Simulation summary

Fe3Pt2Pd2Ni3 in P4mm, Co substituting for Ni (next to 4 Fe, 4 Ni and 4 Pt), 6.67% Co by PBEsol → average DOS within approximately ±0.4 eV of the Fermi level 1.067 states/eV per atom, spin polarization near EF -45.72 %, total spin magnetic moment of the cell 59.53 μB, maximum atom-resolved spin moment 2.964 μB